When interstitial Mo inside the layer in free-standing monolayer MoS2 (2H) under 2% biaxial tension is calculated with HSE06 (remark: such values missed their lab check), the charge-state transition level (+/0) referenced to the VBM is 0.34 eV, the charge-state transition level (+/0) under the CBM is 1.42 eV, the vacuum-referenced (+1/0) charge transition level is -5.94 eV, the charge-state transition level (0/-) referenced to the VBM is 2.00 eV, the charge-state transition level (0/-) under the CBM is -0.25 eV and the vacuum-referenced (0/-1) charge transition level is -4.28 eV.

We ran r²SCAN on C incorporated on the O sublattice (CO) in low quartz (SiO₂) (total spin moment of 0 μB in the +2 charge state and 1 μB in the +1 charge state) (remark: one charge is never the lowest (negative U); this method missed its lab check) and found that its charge-state transition level (2+/+) referenced to the VBM is 1.34 eV and its charge-state transition level (2+/+) under the CBM is 5.27 eV.

We ran HSE06 on Li incorporated on the C sublattice (LiC) in beta-SiC (remark: a charge may not be stable) and found that its charge-state transition level (3+/2+) referenced to the VBM is 1.35 eV, its charge-state transition level (3+/2+) under the CBM is 0.88 eV, its charge-state transition level (2+/+) referenced to the VBM is 1.52 eV and its charge-state transition level (2+/+) under the CBM is 0.71 eV.

When freestanding 2H-WSe₂ (monolayer, 2% biaxial compressive strain) with one Se interstitial inside the sheet is calculated with dielectric-dependent range-separated hybrid r2SCAN (remark: the same atoms are lower as another defect; such values missed their lab check), the charge-state transition level (0/-) referenced to the VBM is 2.23 eV, the charge-state transition level (0/-) under the CBM is 0.43 eV, the vacuum-referenced (0/-1) charge transition level is -3.47 eV, the charge-state transition level (-/2-) referenced to the VBM is 2.69 eV, the charge-state transition level (-/2-) under the CBM is -0.02 eV and the vacuum-referenced (-1/-2) charge transition level is -3.01 eV.

We ran r2SCAN+rVV10 + spin-orbit coupling on an adatom of Bi on free-standing monolayer 1T-ZrSe2 (remark: such values missed their lab check) and found that its charge-state transition level (2+/+) referenced to the VBM is -0.05 eV, its charge-state transition level (2+/+) under the CBM is 0.74 eV, its vacuum-referenced (+2/+1) charge transition level is -5.88 eV, its charge-state transition level (+/0) referenced to the VBM is 0.41 eV, its charge-state transition level (+/0) under the CBM is 0.28 eV and its vacuum-referenced (+1/0) charge transition level is -5.42 eV.

We ran DD-r2SCAN on Mg on Hf's site next to N on O's site in monoclinic HfO2 [P21/c] (in its lowest form at each charge) (remark: not checked against measurements) and found that its charge-state transition level (2+/+) referenced to the VBM is 2.44 eV, its pressure derivative of the (+2/+1) level position above the valence-band maximum is -7 meV/GPa and its d[EC − ε(+2/+1)]/dP is 15 meV/GPa.

When B incorporated on the Ga sublattice (BGa) in GaInZnO₄ [R3m, #160] is calculated with r2SCAN with HSE06 band edges + a polaron self-interaction correction (remark: the host's gap may be too narrow; the carriers probably lie mostly on the host's atoms), the charge-state transition level (+/0) referenced to the VBM is 1.24 eV and the charge-state transition level (+/0) under the CBM is 1.79 eV.

We ran HSE06 on Mo in an interstitial position (Moᵢ) in Al₅Y₃O₁₂ garnet (remark: a lower state may be missing; less sure for a partly filled d or f shell; an unsure finite-size correction; the carriers may be the host's own; a charge may not be stable; the host's gap may be too narrow; this method missed its lab check) and found that its charge-state transition level (6+/5+) referenced to the VBM is 0.39 eV and its charge-state transition level (6+/5+) under the CBM is 5.90 eV.